First-principles data

Mg2SiO4 (P-3m1, No. 164), -2.25% strain applied along the [1-100] axis by rigid-ion Morse (force field) → strain energy 1.978 meV/atom, stress along the uniaxial loading direction (positive for tension) -2.734 GPa
corundum-type V2O3, applied [0001]–[11-20] shear of +2.25% by DFT (PBEsol) (remark: doubtful) → strain energy 2.460 meV/atom, shear stress component 3.717 GPa
Ta2Mo9 (C2/m, No. 12), applied [001]–[010] shear of +0.75% by EAM (force field) → strain energy 0.304 meV/atom, shear stress component 0.815 GPa
CoPdNi2Si4 (Pm, No. 6), under biaxial strain of -3% in the (001) plane by PET-MAD-S 1.6 (machine-learned potential) → strain energy 19.78 meV/atom, average in-plane stress (tensile positive) -8.937 GPa
YSi2 (P6/mmm), +2% uniaxial strain along [0001] by r2SCAN meta-GGA (remark: doubtful) → strain energy 2.956 meV/atom
Hf3Ga2 (P4/mbm, No. 127), under biaxial strain of +3% in the (001) plane by PET-OMAD-S (machine-learned potential) → strain energy 12.44 meV/atom, average in-plane stress (tensile positive) 2.223 GPa
ordered Si0.5Ge0.3Sn0.2 (Cm, No. 8), +0.75% strain applied along the [001] axis by r2SCAN meta-GGA → strain energy 0.556 meV/atom, stress along the uniaxial loading direction (positive for tension) 1.117 GPa
ReMoVSe5Te (Cm, No. 8), applied [010]–[100] shear of +1.8% by rev-vdW-DF2 → strain energy 0.568 meV/atom, shear stress component 0.482 GPa